Calculated properties

TlAuO2 (space group Cmcm)
functional: vdW-DF-cx
energy of formation: -0.32 eV/atom